r2SCAN+rVV10 run on CaHfBi2 (R-3m) finished: abs(C_Q) for Hf = 531 MHz, highest NQR transition frequency for Hf = 114 MHz, main component V_zz of the EFG tensor at Bi = -6.99 ×10²¹ V/m², Bi-site field-gradient asymmetry parameter = 0.00, abs(C_Q) for Bi = 71.3 MHz, highest NQR transition frequency for Bi = 11.9 MHz
HSE06 run on betaII-Li2MnO4Si finished: maximum absolute local magnetic moment on Mn (atomic-sphere integration) = 4.10 μB
r²SCAN run on La2Pt5Si (lanthanum platinum silicide) (Imm2) finished: imaginary part of the dielectric constant due to interband transitions at 3 eV = 12, imaginary part of the dielectric constant due to interband transitions at 5 eV = 8.4
r²SCAN run on TiCuGa (Imma) finished: intensity reflection coefficient at 450 nm = 45 %, intensity reflection coefficient at 550 nm = 51 %, intensity reflection coefficient at 633 nm = 54 %, intensity reflection coefficient at 650 nm = 55 %
r2SCAN+rVV10 shifted to the HSE06 gap run on F2O2Yb (C2/m) finished: RI at 589 nm (along b) = 1.59, principal refractive index at 589 nm (17° from a) = 1.78, n(589 nm) at 63° from c = 3.55
r²SCAN run on V6RuGa (Pm-3) finished: occupation n_3d per V atom = 4.0, vanadium 3d band centre (filled states only, Fermi level at zero) = -1.69 eV, occupation n_4d per Ru atom = 7.3, ruthenium 4d band centre (filled states only, Fermi level at zero) = -3.15 eV, occupation n_4s per Ga atom = 1.2, gallium 4s band centre (filled states only, Fermi level at zero) = -7.50 eV
r²SCAN run on Ca4PdAu intermetallic (P4/mmm) finished: unscreened free-carrier plasma energy ħω_p = 3.24 eV, position of the lowest plasmon resonance = 3.32 eV, width of the transparency window above the plasmon = 0.00 eV, localised surface plasmon Q factor (−ε_1/ε_2) for 633 nm light = 1.0, total solar absorptance of an opaque surface = 35 %, daylight transmission at 10 nm thickness = 44 %
r²SCAN run on YTi4Co5 (P4/mmm) finished: ρλ product along the least favorable axis = 21.9 ×10⁻¹⁶ Ω m², degree of spin polarization of the current = 66 %